Calculations on O-covered Rh(100) surface (atomic O adlayer) (1.16 nm² cell) with RPBE//rev-vdW-DF2 (remark: the surface itself rearranges) yield an E_f per adsorbate at 5.2 nm⁻² (average, referenced to O2(g)) of -1.62 eV, an E_f per adsorbate at 7.7 nm⁻² (average, referenced to O2(g)) of -1.56 eV and an E_f per adsorbate at 10.3 nm⁻² (average, referenced to O2(g)) of -1.36 eV.